Q: What does hybrid DFT (HSE06) give for CsYCdTe3 (Cmcm)?
A: The computed least direct gap is 2.31 eV.

Task: estimate the hybrid DFT (HSE06) result for trigonal Th2N3H (P3m1, no. 156).
Answer: computed least direct gap 2.53 eV

Q: What does hybrid DFT (HSE06) give for hexagonal LaTeF (P6_3/mmc, no. 194)?
A: The computed least direct gap is 1.65 eV.

Task: estimate the hybrid DFT (HSE06) result for tetragonal ThCuNTe (P4/nmm, no. 129).
Answer: computed least direct gap 1.82 eV